formula; symmetry; system; functional; result
cadmium chloride; -; free-standing 2D crystal, in-plane uniaxial ε = +2%, ⊥ shortest lattice translation; PBEsol; "E_strain 1.033 meV/atom; in-plane uniaxial stress (+ tensile, − compressive) 0.533 N/m"
TiVO4; Cmmm; under uniaxial strain of +1.5% in the [001] direction; PET-OMat-S (machine-learned potential); "E_strain 1.860 meV/atom; stress along the uniaxial loading direction (positive for tension) 3.744 GPa"